Simulation summary

Ti(NMe2)4 adsorbed on β-Si3N4(0001) with 6.0 F and 6.0 NH per nm², adsorbed without dissociation, 0.67/nm²; HSE06-D3//r2SCAN+rVV10 (remark: not checked against measurements); adsorption energy (negative if bound): -0.72 eV
SF<sub>6</sub> adsorbed on Cl-terminated Si(100)-(2×1) with one Cl per dimer atom, adsorbed without dissociation, 0.85/nm²; HSE06-D3//r2SCAN+rVV10 (remark: not checked against measurements); adsorption energy (negative if bound): -0.17 eV